Simulation summary

When HBr over W(110) half covered by a (2×1) O adlayer in threefold hollows (non-dissociative adsorption, θ = 0.88 nm⁻²) is calculated with rev-vdW-DF2 (remark: at best metastable, as a reacted form is lower in r2SCAN+rVV10), the shortest Br_ads–W_surf bond distance is 3.20 Å.